Calculated properties

When an In atom (bonded to 5 O; 3.87 Å from the defect) at an O vacancy (charge 0; the missing O was bonded to 3 In; nearest metals In at 1.8 Å, In at 2.3 Å, In at 2.3 Å, Ga at 3.6 Å and Zn at 3.6 Å) in amorphous InGaZnO4 of low density (5.53 g/cm³) is calculated with HSE06 on r2SCAN geometries (remark: such values missed their lab check, which had only other elements; a learned potential made the glass), the quadrupole coupling C_Q of ¹¹⁵In is -184 MHz.